First-principles data

## CdHg4Te5 in I-4m2, (100) surface, 7.1 Å film
PBEsol+D3 results
ionisation energy: 4.9 eV

## Nb3S3TeSe2, two-dimensional structure
DFT-PBEsol results
ΔHf: -0.9 eV/atom